1. gaseous CrO2(OH)(OiPr)⁻, doublet, anion of: hydroxo(isopropoxo)dioxochromium: ωB97X-D3(BJ) Hirshfeld spin population on the hydroxo ligand 0.03, Hirshfeld spin population on the isopropoxo ligand 0.04